DFT results

crystal & symmetry & functional & average distance from Te to its 3 nearest neighbors [Å] & average distance from Se to its 3 nearest neighbors [Å] \\
\hline
monoclinic Hf$_5$TeSe$_7$ & Cm, no. 8 & r2SCAN meta-GGA & 2.820 & 2.693 \\